DFT results

Task: estimate the r2SCAN result for a neutral Ca vacancy in Ca5Ag3 [I4/mcm].
Answer: change of the net moment by a vacancy 0.00 μB

Q: What does r2SCAN+rVV10 give for a neutral Te vacancy in Ba2SnTe3 [C2/c]?
A: The change of the net moment by a vacancy is 0.00 μB.

Q: What does r2SCAN give for a neutral In vacancy in chalcopyrite CuInS2 [I-42d]?
A: The change of the net moment by a vacancy is 1.55 μB.

Task: estimate the r2SCAN result for a neutral Al vacancy defect in monoclinic Ga2AlAsSe3 [No. 8].
Answer: change of the net moment by a vacancy 0.00 μB